amorphous InGaZnO4 of low density (5.24 g/cm³), O atom (bonded to 1 In, 1 Ga and 1 Zn; 3.91 Å from the defect) at interstitial H (charge +1; as a hydroxyl; nearest metals In at 2.6 Å, Zn at 2.7 Å, Zn at 2.7 Å, Zn at 2.7 Å and Ga at 3.3 Å)
functional: r2SCAN
remark: such values missed their lab check; a learned potential made the glass
C_Q(¹⁷O): 3.71 MHz
EFG asymmetry parameter η: 0.36